DFT results

Q: What does DFT (r2SCAN) give for a (11-20) slab of Ga5N2PAs2 (space group R3m) (3.6 Å thick)?
A: The surface energy per unit area is 0.26 J/m².

Q: What does SevenNet-0 (machine-learned potential) give for a (11-20) slab of ordered Ga0.75Al0.25P0.5Sb0.5 (space group R3m) (4.1 Å thick)?
A: The surface energy per unit area is 0.35 J/m².

Task: estimate the PET-OMAD-S (machine-learned potential) result for a (010) slab of ordered Ga0.5Al1.5NP (space group Cm) (5.2 Å thick).
Answer: surface energy per unit area 0.78 J/m²

Q: What does hybrid DFT (HSE06) give for a (010) slab of double perovskite NbAlCa2O6 (5.4 Å thick)?
A: The surface energy per unit area is 1.14 J/m².

Task: estimate the MS1 result for a (100) slab of PdSrP (space group I4_1md) (6.3 Å thick) (remark: doubtful: it includes the strain energy of another functional's geometry).
Answer: surface energy per unit area 1.05 J/m²

Task: estimate the DFT (r2SCAN) result for a (10-10) slab of Ag3CaSr2 (space group P-3m1) (4.6 Å thick).
Answer: surface energy per unit area 0.60 J/m²

Q: What does r2SCAN+D3(BJ) give for a (100) slab of CuScSSe (space group C2/m) (18.6 Å thick)?
A: The surface energy per unit area is 0.61 J/m².

Q: What does optPBE-vdW give for a (110) slab of RuB (space group I4_1md) (5.0 Å thick) (remark: doubtful: it includes the strain energy of another functional's geometry)?
A: The surface energy per unit area is 3.13 J/m².

Task: estimate the MACE-MPA-0 (machine-learned potential) result for a (010) slab of Sn3CuNi3 (space group Cm) (4.0 Å thick).
Answer: surface energy per unit area 0.86 J/m²

Task: estimate the DFT (r2SCAN) result for a (110) slab of InAuMg (space group F-43m) (6.8 Å thick).
Answer: surface energy per unit area 0.89 J/m²

Q: What does hybrid DFT (HSE06) give for a (100) slab of Mg2Si (space group P4/nmm) (10.3 Å thick) (remark: doubtful: it includes the strain energy of another functional's geometry)?
A: The surface energy per unit area is 0.82 J/m².

Task: estimate the DFT (r2SCAN) result for the (100) surface of TaCo2Al5 (space group I4/mmm) (9.7 Å film).
Answer: surface energy per unit area 2.19 J/m²

Task: estimate the HISS result for a (110) slab of MnCr5 (space group C2/m) (10.6 Å thick) (remark: doubtful: it includes the strain energy of another functional's geometry).
Answer: surface energy per unit area 4.10 J/m²

Task: estimate the GAM result for a (10-10) slab of AmCl3 (space group P6_3/m) (12.7 Å thick) (remark: doubtful: it includes the strain energy of another functional's geometry).
Answer: surface energy per unit area 0.04 J/m²

Q: What does DFT (r2SCAN) give for a (110) slab of Al4NiRh5 (space group P4/mmm) (8.4 Å thick)?
A: The surface energy per unit area is 2.12 J/m².

Task: estimate the optPBE-vdW result for a (001) slab of Pt4Rh4W (space group I4/mmm) (7.8 Å thick) (remark: doubtful: it includes the strain energy of another functional's geometry).
Answer: surface energy per unit area 2.47 J/m²

Task: estimate the hybrid DFT (HSE06) result for a (11-20) slab of Al3AgNi2 (space group P3m1) (8.3 Å thick) (remark: doubtful: it includes the strain energy of another functional's geometry).
Answer: surface energy per unit area 1.38 J/m²

Task: estimate the DFT (r2SCAN) result for a (010) slab of AuPd6Sb2 (space group C2/m) (8.3 Å thick).
Answer: surface energy per unit area 1.13 J/m²

Q: What does DFT (r2SCAN) give for a (001) slab of IrCa4 (space group I4_1/amd) (4.0 Å thick)?
A: The surface energy per unit area is 0.48 J/m².

Q: What does r2SCAN+rVV10 give for a (010) slab of Mn6V5Ge (space group Cmmm) (6.0 Å thick) (remark: doubtful: it includes the strain energy of another functional's geometry)?
A: The surface energy per unit area is 2.62 J/m².

Q: What does DFT (PBEsol) give for a (110) slab of CoPS (space group Pmn2_1) (13.3 Å thick)?
A: The surface energy per unit area is 1.14 J/m².

Q: What does hybrid DFT (HSE06) give for the (110) surface of half-Heusler LuPtSb (space group F-43m) (6.8 Å film) (remark: doubtful: it includes the strain energy of another functional's geometry)?
A: The surface energy per unit area is 1.31 J/m².

Q: What does PET-MAD-S 1.6 (machine-learned potential) give for a (11-20) slab of Pd2HfP2 (space group P-3m1) (5.8 Å thick)?
A: The surface energy per unit area is 1.30 J/m².

Q: What does hybrid DFT (HSE06) give for a (110) slab of SnAgMg (space group F-43m) (9.1 Å thick) (remark: doubtful: it includes the strain energy of another functional's geometry)?
A: The surface energy per unit area is 0.82 J/m².